TaNpNa2N4 (space group P2/m, monoclinic) was studied in DFT-r2SCAN, where its ΔEf equals -1.1 eV/atom.
Within DFT-r2SCAN, WNb6Ta2 (space group P-1, triclinic) is found to have a ΔEf of 0.0 eV/atom.
Within DFT-r2SCAN, RhYSb2 (space group P4/nmm, tetragonal) is found to have a ΔEf of -0.9 eV/atom.
Within r2SCAN+rVV10, HoCsGeSe3 (space group P21/m, monoclinic) is found to have a ΔEf of -1.4 eV/atom.
Zn3V2O8 (trizinc divanadate) (space group C2/c, monoclinic) was studied in DFT-r2SCAN, where its ΔEf equals -2.1 eV/atom.
KNaNpSe3 (space group P21/m) was studied in r2SCAN+rVV10, where its ΔEf equals -1.6 eV/atom.
Al9Pd2La3 (space group Immm, orthorhombic) was studied in DFT-r2SCAN, where its ΔEf equals -0.6 eV/atom.
LaLi3I6 (space group C2, monoclinic) was studied in r2SCAN+rVV10, where its ΔEf equals -1.5 eV/atom.
Within DFT-r2SCAN, Zr2MoB2 (space group P4/mbm) is found to have a ΔEf of -0.6 eV/atom.
Within DFT-r2SCAN, MnZr6Sb2 (space group P-62m, hexagonal) is found to have a ΔEf of -0.5 eV/atom.
Within r2SCAN+rVV10, Tl2YInI6 (space group R3) is found to have a ΔEf of -1.0 eV/atom.
Within DFT-r2SCAN, AlAu6Y2 (space group P-3m1, trigonal) is found to have a ΔEf of -0.7 eV/atom.